Simulation summary

## Ba2TaN3 in C2/c, no. 15
HSE06+D3 results
total magnetic moment per atom: 0.00 μB/atom

## Ni2PdSb6 in P-31m, no. 162
r2SCAN+rVV10 results
total magnetic moment per atom: 0.00 μB/atom

## In2V2O7 in Fd-3m
HSE results
total magnetic moment per atom: 0.18 μB/atom

## HfWSi in Pnma, no. 62
r²SCAN results
total magnetic moment per atom: 0.00 μB/atom

## LiNi6Si4 in P-6m2, no. 187
r²SCAN results
total magnetic moment per atom: 0.00 μB/atom

## eta-carbide-type Zr4Pd2O
r2SCAN+rVV10 results
remark: the magnetic order is undecided
total magnetic moment per atom: 0.12 μB/atom

## Be8Al8RuSi7N24 in P1
r²SCAN results
total magnetic moment per atom: 0.00 μB/atom

## Lu5C2Cl9 in P-1, no. 2
r²SCAN results
total magnetic moment per atom: 0.00 μB/atom

## CsZn4As3 in P4/mmm, no. 123
r²SCAN results
total magnetic moment per atom: 0.00 μB/atom

## KMgSbTe3 in P21/m, no. 11
r2SCAN+rVV10 results
total magnetic moment per atom: 0.00 μB/atom

## Sm2CuIn3 in P3m1, no. 156
r²SCAN results
remark: 4f moments left out
total magnetic moment per atom: 0.00 μB/atom

## Ba2Nd2Cu2Ti2O11 in P4/mmm, no. 123
r²SCAN results
remark: 4f moments left out
total magnetic moment per atom: 0.00 μB/atom

## MgTi5Ga3 in P63/mcm, no. 193
r²SCAN results
remark: the magnetic order is undecided
total magnetic moment per atom: 0.00 μB/atom

## Li5Cu2Si2 in P-3m1
r²SCAN results
total magnetic moment per atom: 0.00 μB/atom

## MnPtAl in P63/mmc, no. 194
r²SCAN results
total magnetic moment per atom: 1.34 μB/atom

## IrCu3 in Pm-3m, no. 221
r²SCAN results
total magnetic moment per atom: 0.00 μB/atom

## In2(CN2)3 in R-3c, no. 167
r2SCAN+rVV10 results
total magnetic moment per atom: 0.00 μB/atom

## ZnAs2 in P21/c, no. 14
HSE results
total magnetic moment per atom: 0.00 μB/atom

## Ag3Au3In in P63/m, no. 176
r²SCAN results
total magnetic moment per atom: 0.00 μB/atom

## La6In2O in Fm-3m
r2SCAN+rVV10 results
remark: the magnetic order is undecided
total magnetic moment per atom: 0.00 μB/atom

## ceria (CeO2) in Fm-3m
r²SCAN results
total magnetic moment per atom: 0.00 μB/atom

## HfAl7 in Fm-3m
r²SCAN results
total magnetic moment per atom: 0.00 μB/atom

## Ca3Zn4Si4 in Immm, no. 71
r²SCAN results
total magnetic moment per atom: 0.00 μB/atom

## Zn2In2O5 in R3m, no. 160
HSE results
total magnetic moment per atom: 0.00 μB/atom